DFT results

DFT-r2SCAN predicts that tetragonal ordered Al₀.₅In₂.₅Zr₂ [P4/mmm, No. 123] has a DOS near EF (about ±0.2 eV) of 0.540 states/eV per atom.

r2SCAN-L predicts that cubic GaNiIrAl [F4̄3m, No. 216] has a DOS near EF (about ±0.2 eV) of 0.539 states/eV per atom and an average band velocity magnitude at EF of 5.438 10⁵ m/s.

DFT-r2SCAN predicts that Pd2Au3NiIn3 [P-62m] (at 5 GPa) has a DOS near EF (about ±0.2 eV) of 0.361 states/eV per atom.

DFT-PBEsol gives tetragonal SnAgPd [P4/nmm, No. 129] (at the lattice parameters of PdNiSn) a DOS near EF (about ±0.2 eV) of 0.387 states/eV per atom.

vdW-DF2 gives Na2CuSbS4 [Amm2] (+3% biaxial strain in the (001) plane) (remark: doubtful) a DOS near EF (about ±0.2 eV) of 0.741 states/eV per atom.

DFT-PBEsol gives trigonal Cu₅AgRu₂ [P3m1, No. 156] (ε_[0001] = -3%, uniaxial) a DOS near EF (about ±0.2 eV) of 0.807 states/eV per atom, an energy relative to the unstrained structure of 9.284 meV/atom and a uniaxial stress (+ tensile, − compressive) of -7.753 GPa.

HSE03 predicts that hexagonal GaIn₂Mg₃Ba₃ [P6̄2m, No. 189] has a DOS near EF (about ±0.2 eV) of 0.837 states/eV per atom.

DFT-r2SCAN gives monoclinic ReV [P2₁/m, No. 11] ([010], [100] shear strain component = +3%) a DOS near EF (about ±0.2 eV) of 0.536 states/eV per atom, an average band velocity magnitude at EF of 5.508 10⁵ m/s, an energy relative to the unstrained structure of 5.929 meV/atom and a shear stress τ of 4.521 GPa.

optB86b-vdW predicts that tetragonal Al₇Ni [I4/mmm, No. 139] (remark: doubtful) has a DOS near EF (about ±0.2 eV) of 0.327 states/eV per atom.

DFT-r2SCAN gives rhombohedral AgCo₂Sb₄ [R3̄m, No. 166] a DOS near EF (about ±0.2 eV) of 0.407 states/eV per atom, a Hill shear modulus of 32.05 GPa, an aggregate Young's modulus Y (VRH) of 86.49 GPa, an elastic modulus C11 of 146.7 GPa, an elastic modulus C12 of 83.38 GPa and an elastic modulus C13 of 69.03 GPa.

DFT (LDA) gives tetragonal ordered TiIn₀.₈Ga₀.₂ [P4/mmm, No. 123] (ε_[110] = +1.5%, uniaxial) a DOS near EF (about ±0.2 eV) of 0.876 states/eV per atom.

DFT-HSE06 predicts that trigonal TaVSiC₃ [P3m1, No. 156] (ε_[11̄00] = -0.5%, uniaxial) has a DOS near EF (about ±0.2 eV) of 0.318 states/eV per atom.

WC gives tetragonal Au₂Rh₂Pb₄CN [I4/mmm, No. 139] (remark: doubtful) a DOS near EF (about ±0.2 eV) of 0.432 states/eV per atom.

PBEsol+U predicts that rhombohedral CuYO₃ [R3̄c, No. 167] has a DOS near EF (about ±0.2 eV) of 0.251 states/eV per atom.

DFT (LDA) predicts that Ta2SiSeTe [P3m1] (+2% uniaxial strain along [1-100]) has a DOS near EF (about ±0.2 eV) of 0.283 states/eV per atom.

rVV10 predicts that 2H-tantalum disulfide (ε_[11̄00] = -1.2%, uniaxial) has a DOS near EF (about ±0.2 eV) of 0.813 states/eV per atom, an energy relative to the unstrained structure of 1.453 meV/atom and a uniaxial stress (+ tensile, − compressive) of -2.007 GPa.

MS-PBEl predicts that rhombohedral In₂Ni₃Se₂ [R3̄m, No. 166] has a DOS near EF (about ±0.2 eV) of 0.510 states/eV per atom.

DFT-PBEsol predicts that orthorhombic Ni₃Co₂W₂ [Cmmm, No. 65] has a DOS near EF (about ±0.2 eV) of 1.085 states/eV per atom, a spin polarization near EF of -13.67 % and a maximum spin magnetic moment on a single atom of 1.431 μ_B.

WC gives La2GaTe [R-3m] a DOS near EF (about ±0.2 eV) of 0.720 states/eV per atom and an average band velocity magnitude at EF of 3.174 10⁵ m/s.

r2SCAN+SOC predicts that InGe2Te3 [Immm] (+3% biaxial strain in the (001) plane) has a DOS near EF (about ±0.2 eV) of 0.389 states/eV per atom.

DFT-r2SCAN predicts that rhombohedral Al₄N₂PAs [R3m, No. 160] (+3.6% equibiaxial strain in (112̄0)) has a DOS near EF (about ±0.2 eV) of 0.085 states/eV per atom, an energy relative to the unstrained structure of 28.70 meV/atom and a half-trace of the in-plane stress tensor (compression negative) of 7.586 GPa.

BEEF-vdW predicts that tetragonal PdFeSc₄ [P4/mmm, No. 123] has a DOS near EF (about ±0.2 eV) of 0.921 states/eV per atom.

r2SCAN+rVV10 predicts that Co3PtGe4 [C2/m] has a DOS near EF (about ±0.2 eV) of 0.403 states/eV per atom.

DFT-HSE06 gives Ni2Cu3 [Immm] (+1% biaxial strain in the (100) plane) a DOS near EF (about ±0.2 eV) of 0.305 states/eV per atom and a maximum spin magnetic moment on a single atom of 0.912 μ_B.